DFT results

SevenNet-l3i5 (machine-learned potential) gives a (010) slab of CrWB2 (space group Amm2) (6.1 Å film) a surface energy of 3.33 J m⁻².
PBE+rVV10L predicts that a (001) slab of CrB-type calcium monosilicide (7.7 Å film) (remark: doubtful: it includes the strain energy of another functional's geometry) has a surface energy of 0.95 J m⁻².
WC predicts that HfTiV2O8 (space group P1) (remark: doubtful) has a net spin moment of 0.17 μB/atom.
DFT-PBE predicts that Zn substituting for Tl in Li2MgTl (space group Fm-3m) (12.5% Zn) (remark: doubtful) has a density of electronic states g(E) within roughly 0.4 eV on either side of the Fermi level of 0.287 states/eV per atom.